an O vacancy near the interface of GeO2 on Ge(111) (4.7 Å into the amorphous GeO2 from interface 1, at a site bonded to 2 Ge) was studied in r2SCAN meta-GGA (remark: one site in one model; one charge is only metastable; the same calculation in HSE06 missed its lab check), where its thermodynamic transition level ε(+2/+1) relative to the Ge valence band maximum equals -0.41 eV, its thermodynamic transition level ε(+2/0) relative to the Ge valence band maximum equals -1.09 eV and its thermodynamic transition level ε(+1/0) relative to the Ge valence band maximum equals -1.77 eV.
H interstitial near the Al2O3–Ge(001) interface (0.2 Å into the Ge from interface 1, the upper (001) face of Ge against Al2O3, bonded to 1 O at charge +1, bonded to 1 Ge at charge -1) was studied in HISS (remark: one site in one model; one charge is only metastable; not converged with the cell's size; its depth differs with its charge; the same calculation in HSE06 missed its lab check), where its thermodynamic transition level ε(+1/0) relative to the Ge valence band maximum equals 1.65 eV.